Simulation summary

When Rb₃FrTeSe [I2₁2₁2₁, orthorhombic] is calculated with PBEsol, the static dielectric constant is 6.6. We ran OFR2 on Al₆CuRh [P4/mmm, tetragonal] and found that its density of states within about 0.2 eV of the Fermi level is 0.396 states/eV per atom. We ran rVV10 on SrIn2I4 [C2/m] (-2.4% biaxial strain in the (010) plane, other dimensions held) (remark: without LO-TO splitting) and found that its highest zone-center phonon is 137 cm⁻¹. We ran HSE12 on MgCN2 [R-3m] (+1.5% biaxial strain in the (0001) plane) and found that its calculated smallest direct gap is 6.141 eV. We ran r2SCAN+SOC on SnPd₅ [R32, rhombohedral] and found that its volume is 15.6 Å³ per atom. We ran MACE-MPA-0 (machine-learned potential) on Ni3Sn [P63/mmc] (+2.4% uniaxial strain along [1-100]) and found that its lowest optical phonon at the zone centre (negative if imaginary) is 87.71 cm⁻¹. We ran r2SCAN on SnCdCuAgSeS₃ [P1, triclinic] ((010) plane strained biaxially by -1.5%) and found that its energy relative to the unstrained cell is 2.382 meV/atom and its mean in-plane stress, positive in tension is -1.086 GPa. When TiIr [Cmmm] is calculated with PBEsol+DMFT, the largest lasting moment of a d shell in the paramagnet is 0.097 μB, the largest instantaneous moment of a d shell is 1.567 μB and the mass enhancement of the quasiparticles is 1.114.